Relaxed structures from a DFT study of interstitial O near the interface of SiO2 on Si0.75Ge0.25(001) strained to Si

They can include metastable forms and reference structures, such as a clean host or a free molecule. Learned potentials proposed many of the starting structures, and made any amorphous part.

A periodic cell (Ge20H6O70Si113), relaxed in HSE06:
209
Lattice="10.8886 0 0 0 10.8886 0 0.5327 0.1803 30.2467" pbc="T T T"
O 2.802 8.216 0.169
O 8.309 2.737 0.264
Si 4.385 4.142 0.629
Si 1.645 7.119 0.599
Si 3.921 9.34 0.636
Si 1.263 1.295 0.7
Si 9.118 9.129 0.733
Si 7.231 1.591 0.762
Si 9.427 3.802 0.846
Si 7.431 7.408 0.758
Si 2.803 5.439 1.849
Si 0.06 8.22 1.943
Si 5.564 8.227 1.945
Si 2.799 0.06 1.963
Si 5.661 2.799 2.042
Si 8.306 5.559 1.959
Si 8.272 10.873 2.087
Si 10.925 2.624 2.175
Si 4.187 1.437 3.303
Si 1.487 4.093 3.314
Si 4.188 6.8 3.254
Si 1.415 9.578 3.305
Si 6.976 4.197 3.37
Si 9.681 6.832 3.374
Si 6.836 9.575 3.402
Si 9.592 1.299 3.512
Si 2.799 8.188 4.59
Si 2.861 2.787 4.705
Si 8.298 2.815 4.734
Ge 5.528 5.483 4.744
Si 8.28 8.214 4.705
Ge 5.478 0.057 4.759
Ge 0.124 5.432 4.757
Ge 0.095 10.832 4.837
Si 4.043 9.545 6.036
Ge 1.487 1.424 6.134
Ge 6.896 1.494 6.105
Si 4.177 4.113 6.146
Ge 1.519 6.86 6.127
Si 9.634 4.09 6.176
Ge 6.927 6.887 6.157
Si 9.58 9.493 6.2
Si 5.402 8.256 7.395
Si 8.262 0.103 7.459
Si 5.534 2.797 7.537
Si 2.869 5.473 7.541
Si 8.297 5.462 7.54
Si 10.989 8.165 7.546
Si 2.81 10.9 7.509
Si 10.994 2.748 7.552
Si 6.679 9.751 8.639
Si 4.149 1.424 8.84
Si 9.626 1.377 8.908
Si 1.548 4.045 8.881
Si 6.955 4.092 8.9
Si 9.768 6.689 8.911
Si 4.217 6.864 8.896
Si 1.481 9.519 8.882
O 7.516 8.632 9.443
Ge 5.47 0.09 10.25
Si 2.892 2.743 10.274
Si 8.308 2.749 10.292
Ge 0.199 5.328 10.308
Ge 5.603 5.466 10.289
Si 2.856 8.204 10.27
Ge 10.995 10.855 10.287
Si 8.54 7.9 10.45
Ge 1.561 1.342 11.676
Ge 6.914 1.397 11.695
Si 9.685 4.021 11.723
Si 4.255 4.066 11.683
Ge 1.558 6.775 11.691
Si 4.199 9.547 11.667
Si 9.688 9.451 11.719
Ge 7.033 6.713 11.818
Si 5.597 8.214 12.993
Si 8.243 10.791 12.986
Si 11.069 2.678 13.056
Si 2.954 5.411 13.078
Si 11.006 8.074 13.063
Si 2.893 10.867 13.134
Si 5.564 2.765 13.159
Si 8.378 5.328 13.182
Si 9.63 1.252 14.252
Si 1.582 4.034 14.403
Si 4.305 6.871 14.376
Si 1.477 9.405 14.358
Si 6.903 9.503 14.434
Si 9.677 6.768 14.518
Si 4.207 1.399 14.551
Si 6.996 4.065 14.558
Si 10.918 10.721 15.593
Si 8.411 2.597 15.724
Si 2.855 8.128 15.731
Ge 11.13 5.388 15.82
Ge 5.801 5.721 15.85
Si 8.287 8.185 15.806
Si 3.044 2.948 15.938
Ge 5.609 10.904 15.902
O 1.074 0.865 16.316
Si 10.104 3.601 16.979
Si 4.232 4.573 17.077
Si 1.849 6.542 17.141
Si 3.997 9.6 17.103
Si 9.437 9.717 17.091
Si 7.334 1.123 17.17
Si 0.831 1.993 17.45
O 2.341 2.596 17.434
Ge 6.96 7.158 17.517
O 3.056 5.567 17.661
O 8.386 10.852 17.662
H 3.058 10.522 17.797
O 5.058 3.939 18.325
H 9.663 3.981 18.332
O 10.026 8.921 18.395
O 6.842 1.986 18.464
O 1.128 7.173 18.454
Si 5.367 8.562 18.628
O 0.331 1.223 18.78
Si 6.348 3.384 19.109
O 7.571 4.455 19.161
O 9.613 6.398 19.217
Si 10.658 7.647 19.175
Si 8.034 6.006 19.396
O 5.956 9.853 19.472
O 4.769 7.541 19.772
Si 10.931 1.252 20.364
O 5.851 3.107 20.604
O 9.344 1.196 20.732
O 11.059 8.149 20.657
O 0.677 2.62 20.906
O 4.653 0.796 21.015
O 7.756 6.315 20.977
Si 5.648 10.418 20.962
O 0.709 10.79 20.975
O 3.263 2.983 21.231
Si 4.574 7.684 21.377
Si 4.716 2.351 21.459
O 1.599 4.981 21.642
Si 10.938 9.451 21.606
O 7.046 10.908 21.578
O 3.051 7.279 21.726
Si 8.602 0.263 21.842
Si 1.792 3.362 21.795
O 4.937 9.213 21.786
O 9.357 9.722 21.845
O 5.539 6.698 22.203
Si 7.027 6.121 22.414
Si 2.334 6.093 22.556
O 6.979 4.567 22.879
O 5.205 2.54 22.991
O 0.776 9.179 23.011
O 8.745 0.96 23.283
O 1.544 2.832 23.295
O 3.476 5.273 23.353
O 7.725 6.973 23.6
O 1.34 6.717 23.656
Si 6.194 3.509 23.83
H 1.973 3.258 24.042
Si 0.663 8.082 24.184
O 10.024 7.763 24.505
Si 8.088 1.22 24.725
O 7.202 2.569 24.664
O 5.324 4.357 24.899
Si 3.916 5.135 24.888
Si 8.584 7.24 24.944
O 7.183 10.821 25.154
O 2.731 4.239 25.544
O 1.364 8.644 25.506
O 4.054 6.586 25.563
O 9.314 1.463 25.746
O 8.721 5.842 25.761
O 7.948 8.391 25.898
O 5.434 8.846 25.953
H 2.82 10.626 26.093
Si 6.874 9.579 26.154
O 0.747 2.717 26.384
Si 4.537 7.681 26.652
Si 2.137 9.46 26.663
Si 2.019 3.596 26.842
Si 10.147 2.26 26.866
O 9.349 3.633 27.215
Si 8.961 5.21 27.23
O 3.242 8.422 27.279
O 3.106 2.652 27.567
O 5.285 4.176 27.657
O 6.901 10.213 27.651
O 1.606 4.802 27.82
O 5.392 6.856 27.763
O 1.08 9.976 27.777
O 10.169 6.049 27.938
O 5.346 1.475 27.986
O 10.343 1.21 28.088
O 7.592 5.383 28.063
Si 4.551 2.853 28.253
Si 6.011 5.47 28.332
Si 6.137 0.263 28.725
Si 0.567 5.554 28.795
Si 11.008 10.79 28.79
O 9.896 9.777 29.402
O 1.378 6.751 29.512
H 7.677 7.346 29.574
O 5.096 10.226 29.55
O 7.204 0.972 29.7
O 4.383 3.164 29.833
O 10.905 4.49 29.866
O 5.748 5.394 29.934
H 2.332 2.417 29.964
O 0.938 0.368 30.097

A periodic cell (Ge20H6O70Si113, charge +1, net moment 1 μB), relaxed in HSE06:
209
Lattice="10.8886 0 0 0 10.8886 0 0.5327 0.1803 30.2467" pbc="T T T"
O 2.798 8.22 0.172
O 8.31 2.738 0.267
Si 4.382 4.145 0.611
Si 1.64 7.123 0.584
Si 3.919 9.345 0.624
Si 1.256 1.295 0.681
Si 7.229 1.593 0.749
Si 7.424 7.409 0.742
Si 9.11 9.131 0.713
Si 9.428 3.807 0.835
Si 2.802 5.443 1.845
Si 0.051 8.226 1.936
Si 5.562 8.229 1.94
Si 2.794 0.067 1.956
Si 5.655 2.802 2.036
Si 8.299 5.565 1.953
Si 8.272 10.873 2.083
Si 0.041 2.628 2.169
Si 4.183 6.805 3.243
Si 4.184 1.44 3.293
Si 1.486 4.098 3.305
Si 1.41 9.583 3.29
Si 6.972 4.201 3.356
Si 9.676 6.837 3.364
Si 6.835 9.578 3.393
Si 9.59 1.306 3.498
Si 2.791 8.193 4.592
Si 2.857 2.791 4.705
Si 8.293 2.824 4.735
Ge 5.525 5.492 4.744
Si 8.276 8.217 4.708
Ge 5.474 0.063 4.756
Ge 0.121 5.437 4.754
Ge 0.09 10.834 4.838
Si 4.043 9.548 6.028
Ge 1.484 1.424 6.126
Ge 6.897 1.493 6.099
Si 4.178 4.116 6.136
Ge 1.515 6.86 6.122
Si 9.636 4.094 6.17
Ge 6.927 6.887 6.156
Si 9.58 9.494 6.197
Si 5.394 8.259 7.399
Si 8.259 0.107 7.464
Si 5.532 2.803 7.541
Si 2.867 5.475 7.546
Si 8.3 5.465 7.549
Si 2.811 10.902 7.515
Si 10.993 2.749 7.559
Si 10.988 8.165 7.555
Si 6.68 9.748 8.641
Si 4.151 1.425 8.838
Si 9.628 1.377 8.907
Si 1.554 4.041 8.88
Si 6.959 4.09 8.898
Si 9.774 6.686 8.918
Si 4.217 6.862 8.895
Si 1.486 9.517 8.881
O 7.52 8.621 9.43
Ge 5.471 0.092 10.255
Si 2.894 2.741 10.285
Si 8.307 2.749 10.303
Ge 0.206 5.325 10.316
Ge 5.605 5.467 10.3
Si 2.856 8.202 10.284
Ge 10.997 10.856 10.297
Si 8.538 7.9 10.453
Ge 1.564 1.339 11.682
Ge 6.913 1.397 11.699
Si 9.69 4.019 11.728
Si 4.259 4.064 11.688
Ge 1.563 6.77 11.699
Si 9.689 9.448 11.72
Si 4.203 9.547 11.671
Ge 7.037 6.712 11.824
Si 5.598 8.213 13.004
Si 8.243 10.788 12.992
Si 11.07 2.676 13.069
Si 2.958 5.408 13.092
Si 11.004 8.073 13.072
Si 2.895 10.866 13.145
Si 5.567 2.764 13.171
Si 8.381 5.328 13.191
Si 9.631 1.247 14.256
Si 1.587 4.027 14.413
Si 4.31 6.866 14.386
Si 1.484 9.399 14.363
Si 6.909 9.499 14.442
Si 9.681 6.764 14.528
Si 4.213 1.395 14.558
Si 7.002 4.062 14.567
Si 10.923 10.718 15.6
Si 8.418 2.593 15.734
Si 2.86 8.124 15.74
Ge 11.135 5.384 15.832
Si 8.291 8.183 15.817
Ge 5.808 5.721 15.861
Ge 5.614 10.901 15.911
Si 3.05 2.943 15.951
O 1.076 0.875 16.303
Si 10.11 3.598 16.991
Si 4.239 4.569 17.089
Si 4 9.6 17.108
Si 9.445 9.714 17.103
Si 7.339 1.121 17.182
Si 1.854 6.54 17.154
O 2.347 2.588 17.441
Si 0.835 1.986 17.457
Ge 6.966 7.157 17.529
O 3.061 5.563 17.665
O 8.392 10.849 17.664
H 3.056 10.525 17.79
O 5.068 3.935 18.33
H 9.664 3.982 18.34
O 10.033 8.916 18.4
O 6.848 1.984 18.47
O 1.133 7.171 18.463
Si 5.369 8.563 18.637
O 0.33 1.202 18.774
Si 6.355 3.381 19.122
O 7.578 4.453 19.162
O 9.618 6.395 19.22
Si 10.663 7.645 19.189
Si 8.041 6.001 19.407
O 5.956 9.857 19.471
O 4.768 7.54 19.771
Si 10.937 1.247 20.363
O 5.857 3.104 20.612
O 9.349 1.194 20.729
O 11.063 8.15 20.667
O 0.686 2.622 20.88
O 4.656 0.796 21.018
O 7.758 6.315 20.981
Si 5.652 10.419 20.967
O 0.716 10.79 20.98
O 3.267 2.985 21.229
Si 4.572 7.683 21.379
Si 4.717 2.35 21.466
O 1.6 4.983 21.629
Si 10.944 9.454 21.617
O 7.051 10.907 21.576
O 3.049 7.283 21.724
Si 8.606 0.266 21.844
Si 1.793 3.364 21.783
O 4.943 9.21 21.786
O 9.364 9.727 21.854
O 5.535 6.691 22.198
Si 7.024 6.119 22.418
Si 2.331 6.093 22.549
O 6.98 4.566 22.881
O 5.203 2.541 22.998
O 0.782 9.182 23.021
O 8.743 0.972 23.28
O 1.53 2.832 23.279
O 3.474 5.273 23.347
O 7.715 6.977 23.603
O 1.337 6.713 23.652
Si 6.193 3.511 23.834
H 1.965 3.246 24.027
Si 0.661 8.076 24.185
O 10.02 7.758 24.499
Si 8.085 1.223 24.723
O 7.199 2.572 24.674
O 5.323 4.364 24.9
Si 3.914 5.138 24.881
Si 8.581 7.241 24.94
O 7.183 10.821 25.148
O 2.73 4.24 25.54
O 1.355 8.625 25.518
O 4.047 6.589 25.561
O 9.309 1.46 25.75
O 8.715 5.841 25.759
O 7.949 8.39 25.901
O 5.434 8.848 25.946
Si 6.875 9.578 26.144
H 2.808 10.624 26.075
O 0.744 2.718 26.377
Si 4.536 7.684 26.645
Si 2.135 9.457 26.655
Si 2.016 3.596 26.832
Si 10.145 2.263 26.859
O 9.35 3.635 27.22
Si 8.957 5.21 27.224
O 3.246 8.43 27.281
O 3.099 2.652 27.564
O 6.901 10.212 27.646
O 5.281 4.178 27.657
O 1.605 4.8 27.817
O 5.391 6.861 27.76
O 1.087 9.978 27.781
O 10.162 6.052 27.938
O 5.345 1.479 27.985
O 10.347 1.218 28.091
O 7.592 5.382 28.067
Si 4.545 2.855 28.243
Si 6.009 5.475 28.321
Si 6.137 0.265 28.711
Si 0.565 5.557 28.781
Si 11.006 10.792 28.779
O 9.889 9.778 29.391
O 1.376 6.755 29.504
O 5.097 10.232 29.548
H 7.665 7.344 29.561
O 7.203 0.97 29.697
O 4.373 3.164 29.829
H 2.32 2.412 29.939
O 10.908 4.501 29.868
O 5.745 5.399 29.929
O 0.921 0.36 30.106

A periodic cell (Ge40H12O139Si226), relaxed in HSE06:
417
Lattice="10.8886 10.8886 0 -10.8886 10.8886 0 0.5327 0.1803 30.2467" pbc="T T T"
O -8.077 8.209 0.171
O 2.815 8.2 0.171
O -2.56 2.717 0.267
O -2.57 13.612 0.272
Si 1.657 7.104 0.603
Si -6.955 9.329 0.643
Si 3.935 9.323 0.638
Si -6.481 15.016 0.637
Si 4.397 15.026 0.631
Si 1.657 18.001 0.607
Si 1.284 1.278 0.716
Si -1.762 9.117 0.731
Si 1.269 12.171 0.7
Si -1.444 3.785 0.848
Si -3.45 7.39 0.761
Si -3.646 12.465 0.771
Si 7.249 12.462 0.766
Si -3.433 18.274 0.781
Si -1.74 20.006 0.757
Si -1.453 14.68 0.852
Si 2.822 5.425 1.853
Si 0.067 8.21 1.942
Si 2.817 16.324 1.857
Si -2.573 5.541 1.962
Si -5.312 8.214 1.951
Si 5.58 8.211 1.951
Si -8.07 10.929 1.987
Si 2.81 10.935 1.961
Si 5.671 13.671 2.037
Si -2.574 16.421 1.99
Si 0.091 19.101 1.978
Si -2.6 10.858 2.093
Si 8.292 10.861 2.102
Si -5.215 13.664 2.06
Si 0.056 2.611 2.182
Si 0.053 13.509 2.176
Si 1.511 4.073 3.317
Si -6.691 6.795 3.264
Si 4.201 6.786 3.26
Si 1.426 9.566 3.301
Si -6.68 12.301 3.329
Si 4.193 12.318 3.298
Si 1.499 14.975 3.315
Si -3.902 4.176 3.369
Si -1.194 6.815 3.371
Si -9.423 9.558 3.354
Si -4.034 9.559 3.406
Si 6.849 9.564 3.406
Si -3.903 15.048 3.404
Si -1.196 17.71 3.385
Si -1.284 12.186 3.51
Si 9.615 12.177 3.522
Si 2.805 8.176 4.593
Si -2.582 2.796 4.741
Si -8.022 8.181 4.666
Si -2.593 8.194 4.71
Si -8.012 13.655 4.722
Si 2.866 13.663 4.707
Ge 5.533 16.354 4.734
Si -2.6 19.09 4.717
Ge 0.142 5.416 4.751
Ge 0.11 10.832 4.824
Ge -5.378 10.922 4.786
Ge 5.486 10.94 4.751
Si -2.585 13.657 4.782
Ge 0.137 16.313 4.76
Ge -5.35 16.358 4.757
Ge 0.119 21.712 4.852
Si 4.046 9.546 6.024
Ge -3.945 6.845 6.144
Ge 1.536 6.835 6.126
Si -6.728 9.51 6.137
Ge 1.489 12.306 6.136
Ge 6.9 12.365 6.11
Si 4.183 14.992 6.14
Ge 1.525 17.734 6.137
Si -1.225 4.064 6.167
Ge 6.931 6.879 6.168
Si -1.278 9.485 6.183
Ge -9.369 12.285 6.157
Ge -3.958 12.304 6.179
Si -6.691 14.978 6.158
Si -1.243 14.975 6.177
Si -1.295 20.374 6.204
Si 5.397 8.26 7.391
Si -2.579 5.431 7.514
Si 2.883 5.456 7.547
Si -5.345 8.202 7.528
Si 0.113 8.159 7.523
Si -8.035 10.875 7.536
Si -2.592 10.887 7.546
Si 2.816 10.893 7.508
Si 8.27 10.975 7.467
Si 5.534 13.675 7.534
Si -2.581 16.342 7.545
Si 2.868 16.344 7.542
Si 0.125 2.732 7.558
Si 0.107 13.634 7.555
Si -5.335 13.658 7.554
Si 0.108 19.046 7.553
Si 6.678 9.742 8.643
Si 4.148 12.308 8.836
Si 1.524 4.072 8.887
Si -1.236 6.795 8.872
Si 4.217 6.867 8.895
Si -3.965 9.534 8.892
Si 1.48 9.515 8.873
Si -6.696 12.276 8.868
Si -1.252 12.264 8.913
Si 9.626 12.265 8.906
Si 1.546 14.926 8.885
Si -3.925 14.974 8.903
Si 6.954 14.974 8.887
Si -1.117 17.576 8.915
Si 4.206 17.724 8.906
Si 1.491 20.398 8.887
O 7.468 8.584 9.444
Si -2.589 8.159 10.219
Ge 5.472 10.982 10.246
Ge 0.125 5.411 10.263
Si 2.85 8.205 10.27
Ge -5.354 10.915 10.268
Ge 0.114 10.861 10.284
Si -7.997 13.63 10.271
Si -2.584 13.63 10.303
Si 2.885 13.621 10.272
Si 8.3 13.639 10.288
Ge 0.201 16.217 10.309
Ge 5.582 16.331 10.281
Ge -5.28 16.359 10.284
Si 2.855 19.083 10.284
Ge 0.109 21.744 10.28
Si -2.359 18.784 10.447
Si -1.281 9.472 11.635
Si -1.225 4.066 11.689
Ge -3.907 6.827 11.696
Ge 1.522 6.792 11.675
Si -6.715 9.566 11.675
Si 4.193 9.557 11.656
Ge 1.556 12.231 11.678
Ge -9.351 12.253 11.668
Ge -3.99 12.3 11.715
Ge 6.903 12.294 11.694
Si -1.205 14.913 11.721
Si 4.239 14.945 11.681
Si -6.647 14.97 11.671
Ge 1.548 17.662 11.701
Si -1.211 20.347 11.704
Ge -3.857 17.598 11.823
Si 0.153 2.714 13.031
Si 0.055 8.108 13.006
Si -5.332 8.232 12.995
Si 5.586 8.22 12.983
Si -2.65 10.811 12.988
Si 8.238 10.799 12.978
Si -2.545 5.422 13.088
Si 2.928 5.423 13.059
Si -8.024 10.893 13.129
Si 2.887 10.874 13.13
Si 0.175 13.57 13.057
Si 2.947 16.294 13.084
Si 0.101 18.972 13.063
Si -5.351 13.674 13.164
Si 5.549 13.661 13.159
Si -2.513 16.216 13.186
Si 9.62 12.166 14.231
Si 1.438 9.421 14.318
Si -1.263 12.154 14.258
Si 1.464 20.311 14.349
Si 1.565 4.043 14.388
Si 4.279 6.883 14.357
Si -4.001 9.517 14.421
Si 6.894 9.51 14.421
Si 1.575 14.918 14.408
Si 4.285 17.765 14.378
Si -1.239 6.797 14.483
Si 6.99 15.011 14.494
Si -1.223 17.663 14.52
Si -6.707 12.302 14.55
Si 4.193 12.295 14.552
Si -3.905 14.961 14.557
Si 0.023 10.736 15.596
Si 10.909 10.749 15.581
Si 2.822 8.143 15.702
Si -2.49 13.493 15.728
Si 8.39 13.523 15.68
Si 2.84 19.032 15.729
Ge 0.217 5.407 15.787
Ge -5.098 5.735 15.845
Ge 5.78 5.74 15.838
Si -2.619 8.203 15.799
Si 8.272 8.199 15.806
Ge 0.233 16.277 15.819
Si 3.019 2.962 15.935
Ge -5.297 10.914 15.895
Ge 5.596 10.905 15.893
Si 3.035 13.84 15.95
O 1.063 0.893 16.306
O 1.078 11.761 16.314
Si -0.808 3.623 16.952
Si -0.792 14.492 16.983
Si 4.212 4.592 17.067
Si 1.822 6.558 17.113
Si -6.901 9.611 17.104
Si 3.974 9.607 17.086
Si -1.468 9.733 17.089
Si 9.424 9.744 17.076
Si 7.315 12.043 17.135
Si 4.223 15.478 17.079
Si 1.834 17.444 17.13
Si -3.576 12.023 17.165
Si 0.807 2.019 17.442
O 2.317 2.626 17.436
O 2.334 13.492 17.449
Ge -3.937 7.169 17.513
Ge 6.938 7.173 17.509
Si 0.825 12.885 17.452
O 3.03 5.586 17.639
O 8.383 10.897 17.629
O -2.519 10.867 17.659
O 3.045 16.475 17.654
H -7.841 10.534 17.794
H 3.041 10.538 17.776
H -1.261 4.011 18.298
O -5.854 14.848 18.319
H -1.229 14.875 18.337
O 5.041 14.857 18.34
O 1.107 7.193 18.427
O -0.886 8.937 18.396
O 6.828 12.904 18.431
O 1.109 18.085 18.437
O -0.878 19.841 18.386
O -4.073 12.889 18.454
Si -5.529 8.569 18.628
Si 5.34 8.569 18.62
O 0.307 1.25 18.773
O 0.322 12.11 18.779
Si -4.562 14.289 19.099
Si 6.336 14.288 19.105
O -3.336 15.357 19.143
O -3.33 4.47 19.167
O -1.285 6.41 19.216
Si -0.243 7.662 19.166
O -1.295 17.309 19.193
Si -0.25 18.559 19.158
Si -2.864 6.019 19.397
Si -2.871 16.907 19.383
O -4.936 9.859 19.47
O 5.928 9.862 19.461
O -6.119 7.547 19.774
O 4.753 7.547 19.768
Si 0.029 1.265 20.359
Si 0.041 12.144 20.365
O 0.174 8.158 20.646
O -5.055 14.015 20.595
O 5.849 13.984 20.598
O 0.155 19.05 20.643
O -1.546 12.088 20.735
O 9.331 12.096 20.731
O 0.666 2.629 20.907
O 0.677 13.514 20.899
O -3.137 6.327 20.98
Si -5.24 10.424 20.961
Si 5.637 10.42 20.957
O -10.192 10.8 20.961
O 0.709 10.797 20.979
O -6.233 11.693 21.01
O 4.638 11.684 21.022
O -3.133 17.204 20.969
O -7.637 13.867 21.24
O 3.261 13.878 21.236
Si -6.315 7.69 21.379
Si 4.571 7.683 21.376
Si -6.177 13.247 21.458
Si 4.713 13.24 21.461
Si 0.051 9.453 21.603
O -3.843 10.91 21.58
O 7.037 10.911 21.564
O 1.596 15.875 21.639
Si 0.041 20.349 21.596
O 1.597 4.982 21.652
O 3.05 7.279 21.734
O 3.051 18.172 21.726
Si 1.783 3.363 21.802
O -5.954 9.221 21.786
O 4.938 9.211 21.786
O -1.53 9.722 21.841
O 9.35 9.732 21.844
Si -2.286 11.151 21.843
Si 8.591 11.159 21.839
Si 1.788 14.257 21.793
O -5.351 6.706 22.209
O 5.54 6.695 22.195
Si -3.863 6.126 22.418
Si -3.859 17.009 22.409
Si 2.336 6.093 22.565
Si 2.332 16.986 22.554
O -3.913 4.57 22.878
O -3.904 15.456 22.876
O 0.777 9.176 23.006
O -5.68 13.432 22.987
O 5.207 13.429 22.99
O 0.774 20.074 22.997
O 1.527 2.83 23.3
O -2.139 11.841 23.287
O 8.73 11.853 23.281
O 1.531 13.728 23.293
O 3.479 5.272 23.36
O 3.47 16.162 23.353
O -3.162 6.971 23.607
O -3.158 17.862 23.594
O 1.344 6.717 23.668
O 1.337 17.612 23.652
Si -4.688 14.397 23.828
Si 6.194 14.399 23.831
H 1.967 3.243 24.047
H 1.962 14.148 24.041
Si 0.666 8.085 24.187
Si 0.665 18.982 24.176
O -0.863 7.767 24.507
O -0.863 18.665 24.501
Si -2.796 12.104 24.728
Si 8.083 12.109 24.728
O -3.682 13.453 24.661
O 7.2 13.46 24.67
Si 3.921 5.127 24.894
Si -2.299 7.238 24.948
O -5.557 15.244 24.899
O 5.32 15.246 24.898
Si 3.914 16.024 24.887
Si -2.299 18.131 24.937
O -3.699 10.817 25.161
O 7.179 10.82 25.156
O 2.74 4.221 25.546
O 1.366 8.653 25.506
O 2.728 15.132 25.548
O 1.373 19.546 25.493
O 4.056 6.575 25.577
O 4.057 17.476 25.56
O 9.313 12.348 25.747
O -1.57 12.351 25.748
O -2.154 5.838 25.763
O -2.155 16.732 25.754
O -2.937 8.385 25.905
O 7.949 8.389 25.894
O -5.45 8.844 25.957
O 5.436 8.838 25.962
H -8.057 10.63 26.104
H 2.832 10.626 26.103
Si -4.009 9.574 26.16
Si 6.875 9.574 26.155
O 0.757 2.698 26.391
O 0.753 13.603 26.389
Si -6.347 7.677 26.653
Si 4.539 7.672 26.663
Si -8.745 9.46 26.661
Si 2.143 9.461 26.667
Si 2.027 3.582 26.846
Si 2.026 14.481 26.847
Si -0.736 2.248 26.869
Si -0.737 13.148 26.868
O -1.527 3.626 27.217
Si -1.917 5.203 27.232
O -1.534 14.523 27.213
Si -1.917 16.101 27.224
O -7.645 8.416 27.277
O 3.241 8.416 27.283
O -7.773 13.536 27.578
O 3.117 13.534 27.56
O -3.98 10.204 27.659
O 6.91 10.208 27.652
O -5.591 15.059 27.662
O 5.296 15.056 27.658
O 1.61 4.794 27.814
O -5.492 6.848 27.761
O 5.391 6.85 27.778
O 1.087 9.977 27.782
O 1.617 15.681 27.835
O 1.083 20.856 27.776
O -0.713 6.041 27.946
O -0.705 16.937 27.929
O -5.531 12.356 27.987
O 5.355 12.358 28.003
O -3.289 5.376 28.06
O -0.543 12.096 28.091
O 10.344 12.084 28.091
O -3.286 16.278 28.055
Si -6.324 13.735 28.257
Si 4.557 13.737 28.256
Si -4.865 16.353 28.338
Si 6.019 16.352 28.331
Si -4.744 11.146 28.731
Si 6.148 11.142 28.732
Si 0.577 5.543 28.796
Si 0.12 10.786 28.793
Si 11.02 10.781 28.797
Si 0.573 16.441 28.799
O -0.99 9.767 29.401
O 9.92 9.764 29.426
O 1.393 6.736 29.515
O 1.383 17.636 29.523
H -3.207 7.329 29.578
O -5.788 10.223 29.558
O 5.109 10.21 29.552
H -3.178 18.211 29.596
O 7.22 11.842 29.707
O -3.678 11.855 29.706
O -6.483 14.041 29.839
O 4.377 14.057 29.834
O 0.03 4.475 29.867
O 0.007 15.383 29.867
O -5.114 16.265 29.942
O 5.759 16.276 29.934
H 2.372 2.402 29.992
H 2.339 13.284 29.956
O 0.929 11.25 30.107
O -9.927 11.254 30.094
